[DFT (r2SCAN)] Au5AgP (P4/mmm): refractive index n (λ = 589 nm) = 1.872, extinction coefficient k at 193 nm = 1.669
[DFT-PBEsol] Ti2Rh2ZnCu (C2/m) (remark: doubtful: two programs disagree under PBEsol): refractive index n (λ = 589 nm) = 3.465
[DFT (r2SCAN)] PdPt3Si8 (Pm-3m) (remark: doubtful): refractive index n (λ = 589 nm) = 3.431, refractive index n (λ = 193 nm) = 2.243
[DFT (r2SCAN)] Ca2PbBiO6 (R3) (remark: doubtful: two programs disagree under PBEsol): refractive index n (λ = 589 nm) = 2.298, extinction coefficient k at 589 nm = 0.358
[DFT (r2SCAN)] TiAu3 (Pmmn) (remark: doubtful: two programs disagree under PBEsol): refractive index n (λ = 589 nm) = 3.147, extinction coefficient k at 589 nm = 2.478, refractive index n (λ = 193 nm) = 1.121, extinction coefficient k at 193 nm = 2.040
[DFT (r2SCAN)] Mn3B (Pnma): refractive index n (λ = 589 nm) = 2.727, refractive index n (λ = 193 nm) = 1.480
[SCAN] Pb3HgTe4 (P4/mmm), at 4 GPa (remark: doubtful): refractive index n (λ = 589 nm) = 4.154, extinction coefficient k at 589 nm = 4.611
[DFT (r2SCAN)] Nb3MnFe2 (P4/mmm) (remark: doubtful: two programs disagree under PBEsol): refractive index n (λ = 589 nm) = 3.926, extinction coefficient k at 589 nm = 3.693, extinction coefficient k at 193 nm = 2.742